First-principles data

At the PBEsol level, thorium silicide (Th<sub>3</sub>Si<sub>2</sub>) [#127] (+2% (100) biaxial strain) shows a DOS near E<sub>F</sub> (about ±0.2 eV) of 0.865 states/eV per atom, an energy difference ΔE with respect to the unstrained lattice of 11.15 meV per atom and an average in-plane normal stress (+ tensile, − compressive) of 3.415 GPa.
At the r2SCAN level, LiIrAl2 [Fm-3m] (on the lattice of LiIrGa2) shows a DOS near E<sub>F</sub> (about ±0.2 eV) of 0.374 states/eV per atom and a mean Fermi speed of 8.132 10⁵ m/s.